DFT results

In2GaAl3P6 (Cm), neutral missing Al atom (V_Al) (site 1 of 2), 36-atom supercell; GGA-PBE; average outward movement of the atoms coordinating the defect site -0.022 Å; maximum atomic displacement in the host lattice 0.304 Å
PtAu (P4/mmm), neutral Au vacancy, 32-atom cell; GGA-PBEsol; average outward movement of the atoms coordinating the defect site -0.057 Å; maximum atomic displacement in the host lattice 0.091 Å
Al3PAs2 (P3m1), neutral missing P atom (V_P), +1.2% biaxial strain in the (0001) plane (cubic {111}), 24-atom supercell; GGA-PBEsol; average outward movement of the atoms coordinating the defect site -0.148 Å; maximum atomic displacement in the host lattice 0.527 Å
Al2PAs (R3m), neutral Al vacancy (next to 1 As and 3 P), 28-atom cell; GGA-PBE; average outward movement of the atoms coordinating the defect site 0.019 Å; maximum atomic displacement in the host lattice 0.190 Å
WC (R3m), neutral missing C atom (V_C) (site 1 of 2), 28-atom supercell; rev-vdW-DF2; average outward movement of the atoms coordinating the defect site -0.022 Å; maximum atomic displacement in the host lattice 0.080 Å
CuGaS2 (Pmn2_1), neutral missing S atom (V_S) (next to 1 Cu and 3 Ga), 32-atom supercell; r²SCAN; average outward movement of the atoms coordinating the defect site -0.303 Å; maximum atomic displacement in the host lattice 1.207 Å
Al2InGaO6 (R3), neutral In on the Al site (In_Al) (site 1 of 2), 40-atom supercell; r²SCAN; average outward movement of the atoms coordinating the defect site 0.163 Å; maximum atomic displacement in the host lattice 0.195 Å
CdHg2Te3 (P3m1), neutral missing Cd atom (V_Cd), 24-atom supercell; GGA-PBEsol; average outward movement of the atoms coordinating the defect site -0.267 Å; maximum atomic displacement in the host lattice 0.319 Å
YSc2In3N6 (Cm), neutral Y-on-Sc antisite (site 1 of 2), 24-atom cell; GGA-PBE; average outward movement of the atoms coordinating the defect site 0.067 Å; maximum atomic displacement in the host lattice 0.072 Å
Pb2AlNbO6 (Pm), neutral Nb on the Pb site (Nb_Pb), 30-atom supercell; r²SCAN; average outward movement of the atoms coordinating the defect site -0.034 Å; maximum atomic displacement in the host lattice 0.432 Å
CoPd (R-3m), neutral Co vacancy, 32-atom cell; GGA-PBEsol; average outward movement of the atoms coordinating the defect site 0.014 Å; maximum atomic displacement in the host lattice 0.078 Å
WO3 (P-1), neutral W vacancy (site 3 of 4), 32-atom cell; GGA-PBE; average outward movement of the atoms coordinating the defect site -0.356 Å; maximum atomic displacement in the host lattice 1.844 Å
HfZr2CN2 (Immm), neutral missing C atom (V_C), 30-atom supercell; GGA-PBE; average outward movement of the atoms coordinating the defect site 0.088 Å; maximum atomic displacement in the host lattice 0.095 Å
2H-WSe2 (P63/mmc), neutral Se vacancy, under +0.8% of biaxial strain in the (0001) plane, 24-atom cell; PBE+D3(BJ); average outward movement of the atoms coordinating the defect site -0.077 Å; maximum atomic displacement in the host lattice 0.094 Å
GeSi3 (P3m1), neutral Ge on the Si site (Ge_Si) (next to 1 Ge and 3 Si), (0001)-oriented, in-plane biaxial strain of -1.5%, supercell size 36 atoms; GGA-PBE; average outward movement of the atoms coordinating the defect site 0.042 Å; maximum atomic displacement in the host lattice 0.048 Å
Ge15Si (Pm), neutral missing Ge atom (V_Ge) (site 2 of 15), 32-atom supercell; GGA-PBE; average outward movement of the atoms coordinating the defect site -0.255 Å; maximum atomic displacement in the host lattice 0.288 Å
K2TaNbO6 (Fm-3m), neutral missing K atom (V_K), 40-atom supercell; GGA-PBEsol; average outward movement of the atoms coordinating the defect site 0.024 Å; maximum atomic displacement in the host lattice 0.112 Å
HfZr4Se10 (R-3m), neutral missing Se atom (V_Se) (site 2 of 5), 45-atom supercell; GGA-PBEsol; average outward movement of the atoms coordinating the defect site 0.015 Å; maximum atomic displacement in the host lattice 0.435 Å
Nb2WMoSe8 (Pmm2), neutral missing Se atom (V_Se) (next to 2 Mo and 1 Nb), 24-atom supercell; r2SCAN+D3(BJ); average outward movement of the atoms coordinating the defect site -0.136 Å
SiGe (C2/m), neutral missing Si atom (V_Si), -1% biaxial strain in the (11-20) plane (cubic {110}), 36-atom supercell; GGA-PBEsol; average outward movement of the atoms coordinating the defect site -0.426 Å; maximum atomic displacement in the host lattice 0.934 Å
C40 CrSi2, neutral missing Si atom (V_Si), 27-atom supercell; GGA-PBEsol; average outward movement of the atoms coordinating the defect site -0.060 Å; maximum atomic displacement in the host lattice 0.213 Å
In5PAs2Sb2 (Cm), neutral missing As atom (V_As) (site 2 of 2), 30-atom supercell; GGA-PBEsol; average outward movement of the atoms coordinating the defect site -0.379 Å; maximum atomic displacement in the host lattice 1.108 Å
SnPb2CGe2 (P3m1), neutral Ge-on-Sn antisite, 24-atom cell; GGA-PBE; average outward movement of the atoms coordinating the defect site -0.147 Å; maximum atomic displacement in the host lattice 0.147 Å
MgZn3F8 (Immm), neutral missing F atom (V_F) (site 2 of 3), 36-atom supercell; r²SCAN; average outward movement of the atoms coordinating the defect site -0.074 Å; maximum atomic displacement in the host lattice 0.090 Å
GaAl4As5 (Imm2), neutral As vacancy (next to 2 Al and 2 Ga), 30-atom cell; GGA-PBEsol; average outward movement of the atoms coordinating the defect site -0.275 Å; maximum atomic displacement in the host lattice 0.337 Å
VNbS4 (P-6m2), neutral Nb vacancy, 24-atom cell; PBE+D3(BJ); average outward movement of the atoms coordinating the defect site -0.007 Å; maximum atomic displacement in the host lattice 0.055 Å
spinel CdGa2O4, neutral missing Cd atom (V_Cd), 28-atom supercell; r²SCAN; average outward movement of the atoms coordinating the defect site 0.045 Å; maximum atomic displacement in the host lattice 0.093 Å
CdSnSi2O6 (C2/c), neutral Si-on-Cd antisite, 40-atom cell; r²SCAN; average outward movement of the atoms coordinating the defect site 0.084 Å; maximum atomic displacement in the host lattice 0.429 Å
In3NPSb (P3m1), neutral missing N atom (V_N), 24-atom supercell; GGA-PBEsol; average outward movement of the atoms coordinating the defect site -0.124 Å; maximum atomic displacement in the host lattice 1.114 Å
InGaAl2Sb4 (I-42m), neutral In on the Al site (In_Al), 32-atom supercell; r²SCAN; average outward movement of the atoms coordinating the defect site 0.116 Å; maximum atomic displacement in the host lattice 0.117 Å
In2PAs (P-4m2), neutral missing As atom (V_As), 32-atom supercell; GGA-PBE; average outward movement of the atoms coordinating the defect site -0.302 Å; maximum atomic displacement in the host lattice 0.415 Å
ZnMgSeTe (P3m1), neutral Mg on the Zn site (Mg_Zn), 36-atom supercell; GGA-PBE; average outward movement of the atoms coordinating the defect site 0.085 Å; maximum atomic displacement in the host lattice 0.094 Å